First-principles data

## AlAs3Ga2 (I-4m2, tetragonal), at the lattice parameters of In2AlAs3
PET-OMAD-S (machine-learned potential) results
elastic tensor component C44: 40.08 GPa
Poisson's ratio (Hill): 0.126
longitudinal wave velocity of the polycrystalline aggregate: 4.375 km s⁻¹
transverse elastic wave velocity in the polycrystal: 2.862 km s⁻¹
Debye temperature from elastic constants: 313.9 K

## Al3Hg (P-6m2, hexagonal)
r2SCAN results
remark: without LO-TO splitting
top zone-centre optical mode: 319 1/cm

## Sb4Te9Y2, ultrathin sheet
RPBE results
IP: 5.0 eV

## W3VO8 (C2/m), on the lattice of Ti3VO8
SCAN results
calculated band gap: 0.0 eV

## antifluorite Na2Se (Fm-3m)
PBEsol results
mass per unit volume: 2.664 g/cm3
mean nearest-neighbour (NN) spacing: 2.935 Å
unit cell dimension a: 6.779 Å
Na-site bond length averaged over the 4 nearest neighbours: 2.935 Å
experiment: density = 2.62 g/cm³ (298 K), a = 6.823 Å (antifluorite)

## indium orthoarsenate (Cmcm, orthorhombic), at the lattice parameters of InVO4
LDA results
remark: doubtful
mean nearest-neighbour (NN) spacing: 1.755 Å
As-site bond length averaged over the 4 nearest neighbours: 1.697 Å

## Cu3FeZr2 (R-3m, rhombohedral)
optB88-vdW results
remark: doubtful
N(E) within ~0.2 eV of E_F: 0.928 states/eV per atom

## ordered Ba0.5Sr0.5ZrO3 (Amm2, orthorhombic), under uniaxial strain of +1.5% in the [010] direction, other dimensions fixed
rigid-ion Morse (force field) results
remark: doubtful
total energy per atom referenced to zero strain: 3.084 meV atom⁻¹
uniaxial stress (+ tensile, − compressive): 4.441 GPa

## HfO4Sn (P-4m2, tetragonal)
PBE results
lowest q = 0 optical phonon frequency ν_opt (minus sign if imaginary): 40.96 1/cm
average high-frequency dielectric constant: 5.258
orientationally averaged refractive index in the long-wavelength limit: 2.293

## ordered CdS0.25Se0.25Te0.5 (C2/m, monoclinic)
LDA results
N(E) within ~0.2 eV of E_F: 0.287 states/eV per atom

## ordered Si0.5Sn0.5 (Cm, monoclinic)
PBEsol results
unit cell dimension a: 13.98 Å
b-axis lattice constant: 4.195 Å
lattice constant c: 5.998 Å
mass per unit volume: 4.584 g/cm3
mean nearest-neighbour (NN) spacing: 2.484 Å
interaxial angle β in the conventional cell: 114.9 degrees

## boron monoarsenide (P63/mmc, hexagonal), biaxially strained by +3% in the (0001) plane, cell otherwise fixed
r2SCAN+rVV10 results
total energy per atom referenced to zero strain: 43.41 meV atom⁻¹
direction-averaged in-plane stress σ_ip (positive for tension): 11.70 GPa

## AgPt2Zn (Pmmm, orthorhombic), biaxially strained by +2% in the (100) plane, cell otherwise fixed
PBEsol results
N(E) within ~0.2 eV of E_F: 0.364 states/eV per atom
mean Fermi velocity ⟨v_F⟩: 7.655 10⁵ m/s
total energy per atom referenced to zero strain: 14.83 meV atom⁻¹
direction-averaged in-plane stress σ_ip (positive for tension): 7.445 GPa

## AlAs3In2 (C2221, orthorhombic)
PET-OMAD-S+D3(BJ) (machine-learned potential) results
cell volume per atom: 25 Å³/atom

## CsCl-type MnRh, (001)-plane biaxial strain: +2%
PBEsol results
N(E) within ~0.2 eV of E_F: 0.819 states/eV per atom
spin polarization near E_F: 77.37 %
max. atomic spin moment m_s: 3.416 Bohr magnetons
total energy per atom referenced to zero strain: 8.282 meV atom⁻¹
direction-averaged in-plane stress σ_ip (positive for tension): 4.942 GPa
experiment: unstrained MnRh (tetragonal CuAu (L1_0) type, P4/mmm): ordered moment = 2.3 μB (for Mn, 77 K, neutron diffraction)

## δ-CuTi
PBEsol results
remark: without LO-TO splitting
top zone-centre optical mode: 246 1/cm